Calculated properties

[DFT (r2SCAN)] Bi at the Σ13 (431)[-111] STGB in bcc Mo, one solute atom per 1.01 nm² (remark: not checked against measurements): solute segregation energy at the as-cleaved fracture surface, no redistribution to more stable sites, relative to a substitutional site in bulk Mo (negative means attraction to the surface) = -3.90 eV